DFT results

When Co on Ga's site in wurtzite GaN [P63mc] (charge 0, spin 2, about Cs symmetry, nucleus: Ga with 4 N at 1.94 to 1.96 Å, 3.16 Å from the atom with the most spin) is calculated with HSE06 (remark: the isotropic part lacks core polarization), the isotropic ⁶⁹Ga hyperfine coupling a is 5.66 MHz and the axial ⁶⁹Ga hyperfine coupling b (A∥ = a + 2b) is 1.40 MHz.